r2SCAN gives monoclinic LaYFe2CSi2 (space group Cm, #8) (+1.2% [010] uniaxial strain) a density of states within about 0.2 eV of the Fermi level of 0.423 states/eV per atom, an energy relative to the unstrained cell of 1.495 meV/atom and a uniaxial stress, positive in tension of 2.353 GPa.
PBEsol gives rhombohedral RuCo4NiIn2 (space group R-3m, #166) a computed band gap of 0.00 eV.
AFQMC predicts that LiNCO (space group R3m) has a cohesive energy of 5.235 eV/atom.
MGGAC gives rhombohedral C3H12AlN (space group R3m, #160) (at p = 3 GPa) a computed smallest direct gap of 6.444 eV.